Simulation summary

Task: estimate the HSE06+rVV10 on r²SCAN+rVV10 geometries result for one W atom on suspended single-layer 1T-PtS2 with a closest-spaced pair of V_S, one per face (remark: not checked against measurements; the empty opening is metastable; a trap on the path costs more to leave).
Answer: penetration barrier through the sheet from the landing site 0.15 eV

Task: estimate the ωB97M-V//r²SCAN+rVV10 with a CCSD(T) cluster correction result for the reaction SiCl2(g) + Cl* → SiCl3* (insertion in a surface bond) at a surface Si atom on chlorine-covered silicon (001)-2×1 surface with its in-plane lattice parameter changed by +3.0% (in-plane supercell area 2.51 nm²) (remark: not checked against measurements).
Answer: adsorption energy before reaction, E(adsorbed) − E(separated) -0.28 eV and reaction energy relative to the separated reactants -1.79 eV